optB86b-vdW predicts that Ga$_{4}$NbTiV$_{4}$ (P4/m) (remark: doubtful: it includes the strain energy of another functional's geometry) has a ΔH$_{mix}$ relative to V$_{2}$NbGa$_{2}$ (P4/mbm) and V$_{2}$TiGa$_{2}$ (P4/mbm) of -2.358 meV per atom.